DFT results

| crystal | space group | theory | result |
|---|---|---|---|
| InCr(BO<sub>3</sub>)<sub>2</sub> | R-3 | r2SCAN+U | net magnetization 0.30 Bohr magnetons per atom |
| CaRhZn | Pnma | DFT (r2SCAN) | volume-normalized absorption cross section of a small nanosphere in water (400–700 nm) 19 μm²/μm³; volume-normalized absorption cross section of a small nanosphere in water (700–1350 nm) 5.9 μm²/μm³ |
| ScHf | Pmmn | DFT (r2SCAN) | formation energy 0.02 eV atom⁻¹ |
| Ca2SnSe3 | Immm | r2SCAN+rVV10 shifted to the HSE06 gap | n<sub>∞</sub> 3.00; ε<sub>inf</sub> 8.98; long-wavelength birefringence 0.708; birefringence value (Δn) at λ = 589 nm 0.573; photon energy at which the direct absorption coefficient reaches 1 μm⁻¹ 1.76 eV; calculated E<sub>onset</sub> − E<sub>g</sub> 0.08 eV |
| FrReCl6 | C2/c | r2SCAN+rVV10 | Re–Cl nearest-neighbor distance 2.31 angstrom; Fr–Cl nearest-neighbor distance 3.57 angstrom |
| Ba<sub>3</sub>ZnAl<sub>4</sub> | Pmmn | DFT (r2SCAN) | average QTAIM atomic volume of Ba 32.0 Å^3; average QTAIM atomic volume of Zn 26.6 Å^3; average QTAIM atomic volume of Al 32.3 Å^3 |
| ZrNiRuGa | F-43m | DFT (r2SCAN) | ω<sub>p</sub> 3.92 eV; rms Fermi velocity ⟨v_F²⟩^(1/2) 3.84 ×10⁵ m/s; figure of merit ρ<sub>0λ</sub> 13.3 ×10⁻¹⁶ Ω m²; transport spin polarization P<sub>t</sub> 40 % |
| NiV<sub>2</sub>O<sub>4</sub>(SeO<sub>3</sub>)<sub>2</sub> | P-1 | r2SCAN+U | average QTAIM atomic volume of Ni 8.7 Å^3; average QTAIM atomic volume of V 6.5 Å^3; average QTAIM atomic volume of Se 14.0 Å^3; average QTAIM atomic volume of O 13.0 Å^3 |
| C<sub>16</sub>H<sub>16</sub>O<sub>5</sub> | P2<sub>1</sub> | r2SCAN + SOC | r²SCAN energy gap with spin-orbit interaction 3.34 eV |
| C<sub>26</sub>H<sub>18</sub>N<sub>4</sub> | P-1 | r2SCAN+rVV10 | electron DOS mass m<sub>de</sub> 4.6 mₑ; conduction-band effective DOS at 300 K 2.5e+20 per cm³; energy of the next conduction band above the lowest one 1.92 eV; effective mass (holes) 13 mₑ; DOS effective mass m*<sub>DOS</sub> (holes) 9.4 mₑ; VB effective density of states at 300 K 7.2e+20 per cm³ |
| Ca<sub>2</sub>NiSbO<sub>6</sub> | P2<sub>1</sub>/m | r2SCAN+U | average QTAIM atomic volume of Ca 11.2 Å^3; average QTAIM atomic volume of Ni 8.1 Å^3; average QTAIM atomic volume of Sb 8.6 Å^3; average QTAIM atomic volume of O 12.6 Å^3 |
| Hf2MoGa | P4/mmm | DFT (r2SCAN) | size of the Mo NMR quadrupolar coupling C<sub>Q</sub> 5.44 MHz; highest NQR transition frequency for Mo 1.63 MHz; principal component of the electric field gradient at the gallium site -2.74 ×10²¹ V/m²; gallium electric field gradient (EFG) asymmetry parameter 0.00; size of the Ga NMR quadrupolar coupling C<sub>Q</sub> 11.3 MHz; highest NQR transition frequency for Ga 5.67 MHz |